Calculated properties

| Crystal | Symmetry | Case | Theory | Remark | Result | measured |
|---|---|---|---|---|---|---|
| Pb4O3I2 | Pbam | - | r²SCAN+rVV10 | - | ΔE_f -1.10 eV atom⁻¹ | - |
| NaPrTe2 | R-3m | (0001) surface | r²SCAN+rVV10 | about 1.4 eV more on a face of like energy; 4f levels left out | IE (semilocal DFT) 3.61 eV; depth of the conduction band minimum below the vacuum level in semilocal DFT 2.24 eV | - |
| orthorhombic Ge7V3O20 | No. 65 | - | r²SCAN+U | - | E(lowest non-FM order) − E(FM) -6 meV per magnetic atom | - |
| orthorhombic stannic selenide | No. 62 | - | r²SCAN | - | compression modulus 29 GPa | - |
| α-molybdic anhydride | - | - | r²SCAN | - | theoretical density 4.60 g/cm^3; energy relative to competing phases 28 meV atom⁻¹; atomisation energy per atom 5.58 eV atom⁻¹ | density = 4.692 g/cm³ (orthorhombic), cohesive energy = 5.5367 eV per atom (rhombic, 0 K) |
| Li3U3Sb4 | I-43d | - | r²SCAN | - | ΔE_f -0.52 eV atom⁻¹ | - |
| trigonal Al35N36H3 | No. 156 | - | r²SCAN | - | cell volume per atom 10.2 Å3/atom | - |
| orthorhombic TaMnSi | No. 62 | - | r²SCAN | - | magnetization M 0.69 μ_B/atom | - |